{"compound": "orthorhombic ZnHfO3", "space_group": "Amm2", "method": "HSE06", "volumetric mass density [g cm⁻³]": 5.683, "mean NN distance [Å]": 1.956, "unit-cell parameter a [Å]": 3.275, "unit-cell edge length b [Å]": 5.739, "unit cell dimension c [Å]": 9.075, "mean bond length between the Hf site and its 4 nearest neighbours [Å]": 1.943}
{"compound": "orthorhombic Pb3HgSTe3", "space_group": "Amm2", "method": "r2SCAN", "volumetric mass density [g cm⁻³]": 7.714, "mean NN distance [Å]": 2.854, "unit-cell parameter a [Å]": 4.542, "unit-cell edge length b [Å]": 12.05, "unit cell dimension c [Å]": 9.731, "mean bond length between the Hg site and its 4 nearest neighbours [Å]": 2.884}
{"compound": "triclinic Be4Br6ICl", "space_group": "P1", "method": "HSE06+D3", "volumetric mass density [g cm⁻³]": 3.179, "mean NN distance [Å]": 2.160, "unit-cell parameter a [Å]": 6.791, "unit-cell edge length b [Å]": 6.829, "unit cell dimension c [Å]": 8.036, "average nearest-neighbor distance around I (CN = 2) [Å]": 2.402}
{"compound": "orthorhombic ZrMo3CN", "space_group": "Imm2", "method": "r2SCAN", "volumetric mass density [g cm⁻³]": 8.671, "mean NN distance [Å]": 2.127, "unit-cell parameter a [Å]": 4.319, "unit-cell edge length b [Å]": 4.385, "unit cell dimension c [Å]": 8.193, "mean bond length between the Zr site and its 3 nearest neighbours [Å]": 2.213}
{"compound": "MgCdZn4O6", "space_group": "Pmm2", "method": "r2SCAN", "volumetric mass density [g cm⁻³]": 5.492, "mean NN distance [Å]": 1.991, "unit-cell parameter a [Å]": 3.272, "unit-cell edge length b [Å]": 3.273, "unit cell dimension c [Å]": 13.96, "mean bond length between the O site and its 4 nearest neighbours [Å]": 2.010}
{"compound": "triclinic BeInAlSe3S", "space_group": "P1", "method": "r2SCAN", "volumetric mass density [g cm⁻³]": 4.248, "mean NN distance [Å]": 2.253, "unit-cell parameter a [Å]": 5.566, "unit-cell edge length b [Å]": 5.582, "unit cell dimension c [Å]": 6.563, "average nearest-neighbor distance around Se (CN = 3) [Å]": 2.417}
{"compound": "trigonal Ru3Al2Sn", "space_group": "P-3m1", "method": "r2SCAN", "volumetric mass density [g cm⁻³]": 9.192, "mean NN distance [Å]": 2.588, "unit-cell parameter a [Å]": 4.321, "unit cell dimension c [Å]": 5.317, "first-shell ⟨d⟩ at the Ru site [Å]": 2.790}
{"compound": "tetragonal MgHgS2", "space_group": "P-4m2", "method": "r2SCAN", "volumetric mass density [g cm⁻³]": 4.947, "mean NN distance [Å]": 2.479, "unit-cell parameter a [Å]": 4.122, "unit cell dimension c [Å]": 5.710, "min. NN distance for Hg [Å]": 2.568}
{"compound": "cubic Sc4Fe3Ru", "space_group": "Im-3m", "method": "PBEsol", "volumetric mass density [g cm⁻³]": 6.157, "mean NN distance [Å]": 2.698, "unit-cell parameter a [Å]": 6.231, "average nearest-neighbor distance around Fe (CN = 8) [Å]": 2.698, "average nearest-neighbor distance around Ru (CN = 8) [Å]": 2.698}
{"compound": "InAlSi2", "space_group": "P4/mmm", "method": "r2SCAN", "volumetric mass density [g cm⁻³]": 4.411, "mean NN distance [Å]": 2.653, "unit-cell parameter a [Å]": 3.440, "unit cell dimension c [Å]": 6.298, "mean bond length between the Si site and its 13 nearest neighbours [Å]": 3.036}
{"compound": "orthorhombic Ga3AlAs2P2", "space_group": "Cmm2", "method": "r2SCAN", "volumetric mass density [g cm⁻³]": 4.320, "mean NN distance [Å]": 2.395, "unit-cell parameter a [Å]": 7.864, "unit-cell edge length b [Å]": 7.867, "unit cell dimension c [Å]": 5.566, "mean bond length between the As site and its 4 nearest neighbours [Å]": 2.436}
{"compound": "monoclinic MgCdV2O7", "space_group": "C2", "method": "r2SCAN", "volumetric mass density [g cm⁻³]": 4.056, "mean NN distance [Å]": 1.785, "unit-cell parameter a [Å]": 6.906, "unit-cell edge length b [Å]": 8.679, "unit cell dimension c [Å]": 4.923, "β angle of the conventional unit cell [degrees]": 103.4}
{"compound": "HfVSe2Te2", "space_group": "P2/m", "method": "r2SCAN+D3(BJ)", "volumetric mass density [g cm⁻³]": 6.980, "mean NN distance [Å]": 2.649, "unit-cell parameter a [Å]": 6.439, "unit-cell edge length b [Å]": 3.662, "unit cell dimension c [Å]": 6.489, "β angle of the conventional unit cell [degrees]": 92.44}
{"compound": "vacancy-ordered double perovskite Cs2HfBr6", "space_group": "Fm-3m", "method": "PBEsol", "volumetric mass density [g cm⁻³]": 4.891, "mean NN distance [Å]": 2.872, "unit-cell parameter a [Å]": 10.79, "average nearest-neighbor distance around Cs (CN = 12) [Å]": 3.814, "experiment": "a = 10.91 Å (K2PtCl6 type)"}
{"compound": "monoclinic SrCd5O6", "space_group": "C2/m", "method": "HSE06", "volumetric mass density [g cm⁻³]": 7.580, "mean NN distance [Å]": 2.312, "unit-cell parameter a [Å]": 5.843, "unit-cell edge length b [Å]": 10.15, "unit cell dimension c [Å]": 5.836, "β angle of the conventional unit cell [degrees]": 109.2}
{"compound": "triclinic Ag4C2S5O", "space_group": "P1", "method": "r2SCAN", "volumetric mass density [g cm⁻³]": 4.331, "mean NN distance [Å]": 1.870, "unit-cell parameter a [Å]": 4.072, "unit-cell edge length b [Å]": 5.626, "unit cell dimension c [Å]": 10.80, "mean nearest-neighbor distance dNN(O) [Å]": 1.233}
{"compound": "tetragonal Hf2TiAl", "space_group": "P4/mmm", "method": "r2SCAN", "volumetric mass density [g cm⁻³]": 9.449, "mean NN distance [Å]": 2.983, "unit-cell parameter a [Å]": 4.265, "unit cell dimension c [Å]": 4.172, "mean bond length between the Ti site and its 12 nearest neighbours [Å]": 2.994}
{"compound": "tetragonal BaO", "space_group": "P42/mnm", "method": "r2SCAN", "volumetric mass density [g cm⁻³]": 4.704, "mean NN distance [Å]": 2.574, "unit-cell parameter a [Å]": 6.975, "unit cell dimension c [Å]": 4.450, "min. NN distance for Ba [Å]": 2.574, "experiment": "BaO (halite type, Fm-3m): density = 6.02 g/cm³"}
{"compound": "monoclinic GaBr", "space_group": "C2/m", "method": "rVV10", "volumetric mass density [g cm⁻³]": 3.862, "mean NN distance [Å]": 2.560, "unit-cell parameter a [Å]": 9.034, "unit-cell edge length b [Å]": 4.710, "unit cell dimension c [Å]": 6.637, "β angle of the conventional unit cell [degrees]": 114.3}
{"compound": "HfZr2SiO8", "space_group": "I-42m", "method": "r2SCAN", "volumetric mass density [g cm⁻³]": 6.703, "mean NN distance [Å]": 1.886, "unit-cell parameter a [Å]": 4.956, "unit cell dimension c [Å]": 10.43, "average nearest-neighbor distance around Zr (CN = 4) [Å]": 2.030, "average nearest-neighbor distance around Hf (CN = 4) [Å]": 2.135}
{"compound": "hexagonal KCdSb", "space_group": "P63/mmc", "method": "HSE06", "volumetric mass density [g cm⁻³]": 4.303, "mean NN distance [Å]": 3.133, "unit-cell parameter a [Å]": 4.831, "unit cell dimension c [Å]": 10.43, "mean bond length between the K site and its 12 nearest neighbours [Å]": 3.819}
{"compound": "rhombohedral TlAlNAs", "space_group": "R3m", "method": "PBEsol", "volumetric mass density [g cm⁻³]": 7.205, "mean NN distance [Å]": 2.179, "unit-cell parameter a [Å]": 3.305, "unit cell dimension c [Å]": 46.82, "first-shell ⟨d⟩ at the Tl site [Å]": 2.348}
{"compound": "cubic Ba2ZnWO6", "space_group": "Fm-3m", "system": "(110) in-plane biaxial strain of +2.4%", "method": "HSE06", "volumetric mass density [g cm⁻³]": 7.454, "mean NN distance [Å]": 2.129, "shortest O nearest-neighbour distance [Å]": 1.925, "longest O–X distance (X = first-shell neighbor) [Å]": 2.230, "strain along the (110) plane normal [%]": -1.631}
{"compound": "rhombohedral Sr2SeTe", "space_group": "R3m", "method": "r2SCAN", "volumetric mass density [g cm⁻³]": 3.421, "mean NN distance [Å]": 3.059, "unit-cell parameter a [Å]": 5.055, "unit cell dimension c [Å]": 25.12, "mean bond length between the Sr site and its 4 nearest neighbours [Å]": 3.114}
{"compound": "rhombohedral In3AlAsSb3", "space_group": "R3m", "method": "r2SCAN", "volumetric mass density [g cm⁻³]": 5.260, "mean NN distance [Å]": 2.704, "unit-cell parameter a [Å]": 4.490, "unit cell dimension c [Å]": 44.03, "mean bond length between the Al site and its 4 nearest neighbours [Å]": 2.707}
{"compound": "monoclinic BaAs2Bi", "space_group": "C2/m", "method": "r2SCAN", "volumetric mass density [g cm⁻³]": 6.471, "mean NN distance [Å]": 2.732, "unit-cell parameter a [Å]": 12.58, "unit-cell edge length b [Å]": 8.321, "unit cell dimension c [Å]": 5.264, "β angle of the conventional unit cell [degrees]": 112.4}
{"compound": "monoclinic Al4TeS3", "space_group": "Cm", "method": "r2SCAN+D3(BJ)", "volumetric mass density [g cm⁻³]": 2.811, "mean NN distance [Å]": 2.360, "unit-cell parameter a [Å]": 17.69, "unit-cell edge length b [Å]": 3.713, "unit cell dimension c [Å]": 6.370, "β angle of the conventional unit cell [degrees]": 110.5}
{"compound": "cubic MnGa12", "space_group": "Im-3", "method": "PBEsol", "volumetric mass density [g cm⁻³]": 7.146, "mean NN distance [Å]": 2.679, "unit-cell parameter a [Å]": 7.455, "mean bond length between the Ga site and its 11 nearest neighbours [Å]": 2.782}
{"compound": "tetragonal Hg4SSe3", "space_group": "P-4m2", "method": "r2SCAN", "volumetric mass density [g cm⁻³]": 7.762, "mean NN distance [Å]": 2.639, "unit-cell parameter a [Å]": 4.328, "unit cell dimension c [Å]": 12.24, "mean bond length between the Hg site and its 4 nearest neighbours [Å]": 2.650}
{"compound": "orthorhombic CuPtSn8", "space_group": "C222", "method": "r2SCAN", "volumetric mass density [g cm⁻³]": 8.367, "mean NN distance [Å]": 2.781, "unit-cell parameter a [Å]": 6.385, "unit-cell edge length b [Å]": 11.72, "unit cell dimension c [Å]": 6.410, "average nearest-neighbor distance around Pt (CN = 8) [Å]": 2.809}
{"compound": "tetragonal BaCaGa", "space_group": "P4/nmm", "method": "r2SCAN", "volumetric mass density [g cm⁻³]": 3.803, "mean NN distance [Å]": 3.262, "unit-cell parameter a [Å]": 3.951, "unit cell dimension c [Å]": 13.82, "mean bond length between the Ga site and its 12 nearest neighbours [Å]": 3.538}
{"compound": "rhombohedral Pb3HgSnTe5", "space_group": "R3m", "method": "PBEsol", "volumetric mass density [g cm⁻³]": 8.303, "mean NN distance [Å]": 3.133, "unit-cell parameter a [Å]": 4.481, "unit cell dimension c [Å]": 54.47, "mean bond length between the Hg site and its 6 nearest neighbours [Å]": 3.060}